Calculated properties

| Crystal | Symmetry | Case | experimental value | Theory | Result |
|---|---|---|---|---|---|
| pyrochlore gadolinium hafnate | - | - | - | BEEF-vdW | density 8.62 g/cm³ |
| Hf3Co4Be7Si | Fm-3m | - | - | DFT-r2SCAN | density 8.34 g/cm³; energy above competing phases 49 meV/atom; cohesive energy 4.97 eV/atom; states at Fermi level 0.41 per eV per atom |
| W2Sb | I4/mmm | - | - | DFT-r2SCAN | density 12.36 g/cm³; cohesive energy 5.95 eV/atom; states at Fermi level 0.231 per eV per atom |
| SrNi4Sb2 | #140 | - | - | DFT-r2SCAN | density 7.98 g/cm³; energy above competing phases 51 meV/atom; cohesive energy 4.00 eV/atom; states at Fermi level 0.60 per eV per atom |
| Al4Si13C15PN3 | #143 | - | - | DFT-r2SCAN | density 3.23 g/cm³; energy above competing phases 52 meV/atom; cohesive energy 6.23 eV/atom |
| BiSiS3 | R-3 | - | - | rev-vdW-DF2 | density 4.56 g/cm³ |
| LaTeBr | Pnma | - | - | r2SCAN+rVV10 | density 5.34 g/cm³; energy above competing phases 62 meV/atom; cohesive energy 4.76 eV/atom |
| half-Heusler ZrIrSb | - | - | - | DFT-r2SCAN | density 10.61 g/cm³; energy above competing phases -350 meV/atom; cohesive energy 6.21 eV/atom |
| Ce2O2S | #164 | - | density 6.01 g/cm³ (X-ray) | r2SCAN+rVV10 | density 6.08 g/cm³; energy above competing phases -109 meV/atom; cohesive energy 6.89 eV/atom |
| Ba3PtZrSe4S2 | #9 | - | - | DFT-r2SCAN | density 5.64 g/cm³; energy above competing phases 63 meV/atom; cohesive energy 4.89 eV/atom |
| CsBa4O4 | #63 | - | - | r2SCAN+rVV10 | density 4.47 g/cm³; energy above competing phases 83 meV/atom; cohesive energy 4.78 eV/atom; states at Fermi level 0.15 per eV per atom |
| Nb5VGe5 | I222 | - | - | DFT-r2SCAN | density 8.24 g/cm³; energy above competing phases 24 meV/atom; cohesive energy 5.57 eV/atom; states at Fermi level 0.60 per eV per atom |
| gamma-Bi2MoO6 | - | - | density 8.281 g/cm³ (koechlinite, X-ray density) | DFT-r2SCAN | density 8.07 g/cm³; energy above competing phases -18 meV/atom; cohesive energy 4.77 eV/atom |
| GaAlN2 | #156 | - | - | DFT-r2SCAN | density 4.75 g/cm³; cohesive energy 5.14 eV/atom |
| NdPaO4 | #123 | - | - | DFT-r2SCAN | density 8.91 g/cm³; energy above competing phases 29 meV/atom |
| LiNb6In2B3Bi2 | P-3m1 | - | - | DFT-r2SCAN | density 8.35 g/cm³; energy above competing phases 80 meV/atom; cohesive energy 5.26 eV/atom; states at Fermi level 0.47 per eV per atom |
| PdSiSe | #198 | - | - | DFT-r2SCAN | density 6.63 g/cm³; cohesive energy 4.19 eV/atom |
| Mn4Al5Sn | #129 | - | - | DFT-r2SCAN | density 4.97 g/cm³; energy above competing phases 61 meV/atom; cohesive energy 3.63 eV/atom; states at Fermi level 0.41 per eV per atom |
| K4WTcSb2F24 | #47 | - | - | DFT-r2SCAN | density 3.52 g/cm³; energy above competing phases 22 meV/atom; cohesive energy 4.15 eV/atom |
| TiMnSi2 | #55 | - | - | DFT-r2SCAN | density 5.01 g/cm³; energy above competing phases -16 meV/atom; cohesive energy 4.89 eV/atom; states at Fermi level 0.31 per eV per atom |
| Cs2La2S3 | #166 | - | - | r2SCAN+rVV10 | density 4.14 g/cm³; cohesive energy 4.68 eV/atom |
| Hf7N8 | #166 | without spin polarization | - | r2SCAN+rVV10 | density 12.81 g/cm³; cohesive energy 7.58 eV/atom; states at Fermi level 0.083 per eV per atom |
| Ga4Sb3As | #186 | - | - | r2SCAN+rVV10 | density 5.55 g/cm³; energy above competing phases 28 meV/atom; cohesive energy 3.17 eV/atom |
| BiSbO4(OH)2 | #1 | - | - | r2SCAN+D4 | density 6.04 g/cm³; energy above competing phases 188 meV/atom |